We ran rev-vdW-DF2 on Te_{S} (site 1 of 8) in monoclinic Cd3ZnS4 [Pm] (12.5% Te substitution) and found that its theoretical gap between filled and empty levels is 0.172 eV. We ran GW (G0W0 from r2SCAN) on a neutral Ca vacancy in Ca2HgI4 [R-3m] (28-atom cell) and found that its theoretical gap between filled and empty levels is 2.957 eV. When Sb_{Ge} (site 3 of 6) in orthorhombic SnSiGe2 [Pmm2] (substituted fraction x = 1/16) is calculated with DFT (LDA), the theoretical gap between filled and empty levels is 0.000 eV. When a neutral S-on-Se antisite in ZrSnS3Se [Imm2] (24-atom cell) is calculated with AM05, the theoretical gap between filled and empty levels is 0.042 eV. When Ti_{Sc} (site 2 of 3) in orthorhombic Sc3In2AlN6 [Pmm2] (substituted fraction x = 1/12) is calculated with vdW-DF-C09, the theoretical gap between filled and empty levels is 0.000 eV. We ran DFT-PBEsol on trirutile Ta2VO6 (remark: not the ground state) and found that its theoretical gap between filled and empty levels is 0.000 eV. We ran optB88-vdW on Sn_{In} (site 2 of 3) in triclinic In5GaSb6 [P1] (substituted fraction x = 1/15) and found that its theoretical gap between filled and empty levels is 0.000 eV. When monoclinic WCl3Br [C2/m] is calculated with GW (G0W0 from r2SCAN), the theoretical gap between filled and empty levels is 1.388 eV.